We ran PBE+D3(BJ) on WMoSe$_2$Te$_2$ in P-6m2, hexagonal and found that its m$_e$* is 0.43 m_e. We ran r2SCAN on Hf$_2$SnGeO$_8$ in Cmmm, orthorhombic (ε$_{biax}$ = +0.75% in the (010) plane) and found that its m$_e$* is 0.35 m_e. When W$_3$MoSe$_8$ in Pmm2, orthorhombic is calculated with LDA (remark: doubtful), the m$_e$* is 0.70 m_e. When Cu2InGaO4 in P-3m1 is calculated with WC, the m$_e$* is 0.47 m_e. When Sb$_2$O$_3$ in Fd-3m, cubic (+1% equibiaxial strain in (001), other strain components zero) is calculated with rev-vdW-DF2, the m$_e$* is 0.58 m_e. When Li2GaAlO4 in C2/m (+1.5% biaxial strain in the (010) plane) is calculated with PBE, the m$_e$* is 0.45 m_e. We ran LDA on Sc3In2N5 in C2/m and found that its m$_e$* is 0.55 m_e. We ran LDA on Ga2Al3P2As3 in R3m (+3% uniaxial strain along [1-100]) and found that its m$_e$* is 0.12 m_e. When wurtzite BeSe is calculated with revPBE+D3(BJ), the m$_e$* is 0.27 m_e. When YSc$_3$Al$_4$N$_8$ in R-3m, rhombohedral is calculated with rev-vdW-DF2, the m$_e$* is 0.36 m_e. We ran PBE on LaLuAl2O6 in I-42m (+2% uniaxial strain along [110]) and found that its m$_e$* is 0.76 m_e. We ran r2SCAN+D3(BJ) on Ga2TeSe in P63mc (remark: doubtful) and found that its m$_e$* is 0.14 m_e. When Li$_2$ScAlO$_4$ in P-3m1, trigonal is calculated with PBE, the m$_e$* is 0.47 m_e. When Hf$_3$TiO$_8$ in Immm, orthorhombic (-1.5% uniaxial deformation along [100]) is calculated with PBEsol (remark: doubtful), the m$_e$* is 1.24 m_e. We ran r2SCAN+D3(BJ) on α-LiAlO2 in R-3m (+0.75% biaxial strain in the (0001) plane) and found that its m$_e$* is 0.51 m_e. We ran PBE on Li4TiS3O in Cmc21 and found that its m$_e$* is 3.02 m_e. We ran LDA on TaVO5 in Pmm2 (+3% shear strain between [010] and [001]) and found that its m$_e$* is 2.04 m_e. We ran GLLB-SC on ordered GeS$_{0.25}$Se$_{0.25}$Te$_{0.5}$ in Pm (+3.38% shear strain between [100] and [010]) and found that its m$_e$* is 0.32 m_e. When Sc$_2$In$_3$B$_3$N$_8$ in Pm, monoclinic is calculated with LDA, the m$_e$* is 0.27 m_e. We ran PBE on InGa3Al2N6 in P3m1 (-1.2% biaxial strain in the (0001) plane) and found that its m$_e$* is 0.20 m_e. When PbSiCl6 in C2 (+1.2% uniaxial strain along [100]) is calculated with RPBE+D3 (remark: doubtful), the m$_e$* is 1.99 m_e. We ran GLLB-SC on In$_2$AlGaO$_6$ in R3, rhombohedral and found that its m$_e$* is 0.28 m_e. We ran PBE on Hf$_3$SnO$_8$ in I-42m, tetragonal and found that its m$_e$* is 0.67 m_e. We ran rev-vdW-DF2 on SnSiP$_2$ in R3m, rhombohedral and found that its m$_e$* is 0.31 m_e. We ran LDA on ordered In$_{0.25}$Ga$_{0.25}$Al$_{0.5}$N in P-42m (-0.8% uniaxial strain along [001]) and found that its m$_e$* is 0.22 m_e. When ScLuO$_3$ in R-3c, rhombohedral (lattice fixed to that of YLuO$_3$) is calculated with vdW-DF2, the m$_e$* is 0.72 m_e. We ran LDA on ZrGeSiS$_6$ in P2, monoclinic and found that its m$_e$* is 0.99 m_e. When InGaAlP$_3$ in P3m1, trigonal is calculated with LDA, the m$_e$* is 0.11 m_e. We ran PBE on α-Rh$_2$O$_3$ (ε$_{biax}$ = +0.8% in the (0001) plane) and found that its m$_e$* is 2.36 m_e. We ran r2SCAN+rVV10 on Cd$_4$SeTe$_3$ in Pmm2, orthorhombic (ε$_{biax}$ = -4.5% in the (100) plane) and found that its m$_e$* is 0.09 m_e. When LiLa$_2$FeO$_6$ in R-3, rhombohedral (ε$_{biax}$ = -1.2% in the (0001) plane) is calculated with PBEsol, the m$_e$* is 1.05 m_e. When Na$_2$CrO$_4$ in Cmcm, orthorhombic is calculated with PBEsol (remark: doubtful), the m$_e$* is 3.91 m_e.